First-principles data

Task: estimate the RPBE//r2SCAN+rVV10 result for N-adsorbed Rh(111) (θ = 16.1 N/nm², initially adsorbate-free surface) (0.75 nm² cell) (remark: a rebuilt layer, which a real surface needn't reach; r2SCAN+rVV10 missed its lab check on level shifts; r2SCAN+rVV10's magnetism here may be an artefact).
Answer: work function (WF) 5.42 eV and work function change relative to the unmodified surface 0.43 eV